DFT results

Task: estimate the HSE06 result for Ga on As's site next to Si on As's site in zinc-blende GaAs (space group F-43m) (charge +1, spin 1, about Cs symmetry, nucleus: As with 4 Ga at 2.45 to 2.48 Å, 3.88 Å from the atom with the most spin, mean of 2 alike) (remark: the ground state is unsure; the isotropic part lacks core polarization; in a test radical the isotropic part was over 25% off the all-electron value).
Answer: Fermi contact hyperfine constant of ⁷⁵As 11.3 MHz and axial hyperfine interaction parameter b for ⁷⁵As (where A∥ = a + 2b) 7.57 MHz